Formula; Symmetry; System; Theory; Remark; Result
rhombohedral indium aluminum vanadium oxide In2AlVO6; No. 146; -; r²SCAN+U; -; "O c-axis RMS displacement at 298 K 0.076 Å; rms vibrational amplitude of oxygen in a direction perpendicular to c at 298 K 0.069 Å"
orthorhombic lanthanum thorium sulfide La2ThS5; No. 62; -; r²SCAN; -; formation energy from the elements -2.48 eV atom⁻¹
monoclinic divanadium pentoxide; No. 9; -; r²SCAN + spin-orbit coupling; -; "thermopower S (undoped, best-conducting direction, 900 K) -535 μV/K; undoped Seebeck coefficient along the second-best conducting direction at 900 K -134 μV/K; Seebeck coefficient S of the undoped material at 900 K along the principal axis of lowest conductivity -11 μV/K"
tetragonal SnHg2SiP4; No. 82; -; r²SCAN; -; "powder SHG coefficient 170 pm/V; maximum second-order NLO coefficient d for co-polarized fundamental and SH waves 232 pm/V; Miller's rule coefficient Δ 0.093 pm/V"
scheelite-type YVO4; I41/a; -; r²SCAN; -; "Fröhlich binding energy for holes 258 meV; Fröhlich binding energy for electrons 292 meV"
orthorhombic potassium lithium oxide KLiO; No. 64; conduction electrons; r²SCAN + spin-orbit coupling; -; "S (600 K, doping 1e+18 cm⁻³) -488 μV/K; S (600 K, doping 1e+19 cm⁻³) -293 μV/K; S (600 K, doping 1e+20 cm⁻³) -121 μV/K"
tetragonal cadmium beryllium telluride Cd4BeTe5; No. 82; -; r²SCAN and r²SCAN+rVV10; signs depend on the cell's orientation; "ionic part of the EO coefficient r41 -0.63 pm/V; ionic part of the EO coefficient r63 -0.51 pm/V; ionic part of the EO coefficient r13 -0.42 pm/V; ionic part of the EO coefficient r51 -0.43 pm/V"
monoclinic In2Ag2GeS6; No. 9; at 300 K; r²SCAN; -; "median mean free path (MFP) of heat-conducting phonons 48 nm; median phonon group velocity (heat-carrying modes) 1.7 km s⁻¹; median relaxation time of heat-carrying phonons 24 ps"